DFT results

Within a mean-field microkinetic model on r2SCAN+rVV10//rev-vdW-DF2 (worse than guessing on published processes), thermal ALD of Ni2Si on Ni-terminated δ-Ni2Si(100) (axes b < a < c) from Ni(iPr-dad)2, then SiH4 (doses: 10 Pa for 2 s then 100 Pa for 10 s, with 5 s purges, iPr-dad: 1,4-diisopropyl-1,4-diazabutadiene) (remark: this model missed its lab check; growth from the precursor alone may be false; the model has no sink for the precursor's carbon, so any that stays limits growth; saturation is unsure, as dense layers rebuild the surface; unlimited, CVD-like growth from an endless supply of gas, off the film's composition, with solid C favoured; the precursor alone deposits more if its residues can form a compound; may be a numerical spike) is found to have a net GPC (Ni, 300 °C) of 2.6 atoms/nm² and a net GPC (Si, 300 °C) of 5.1 atoms/nm². Within a mean-field microkinetic model on optB88-vdW//rev-vdW-DF2 (worse than guessing on published processes), the Ni(tmeda)Cl$_{2}$/purge/SiH$_{3}$CH$_{3}$/purge thermal ALD process for NiSi$_{2}$ on NiSi$_{2}$(111) (Si termination) (doses: 10 Pa for 2 s then 100 Pa for 10 s, with 5 s purges, tmeda: tetramethylethylenediamine) (remark: this model missed its lab check; growth from the precursor alone may be false; the model has no sink for the precursor's carbon, so any that stays limits growth; some by-products' volatility is assumed; saturation is unsure, as dense layers rebuild the surface; self-limited growth, off the film's composition; the amount may depend on the film's assumed reach) is found to have a net GPC (Ni, 400 °C) of 13 atoms/nm² and a net GPC (Si, 400 °C) of 9.9 atoms/nm². Within a mean-field microkinetic model on rev-vdW-DF2 (worse than guessing on published processes), NiSi-on-NiSi(111) ALD (thermal, Ni/Si-terminated starting surface, CpNiNO → SiH$_{2}$Cl$_{2}$) (doses: 10 Pa for 2 s then 100 Pa for 10 s, with 5 s purges) (remark: this model missed its lab check; the model has no sink for the precursor's carbon, so any that stays limits growth; some by-products' volatility is assumed; saturation is unsure, as dense layers rebuild the surface; no growth of NiSi, with solid C favoured; that may be false, as this functional puts deposition too far uphill; not yet steady) is found to have a net GPC (Ni, 300 °C) of 0.010 atoms/nm² and a net GPC (Si, 300 °C) of 0.0052 atoms/nm².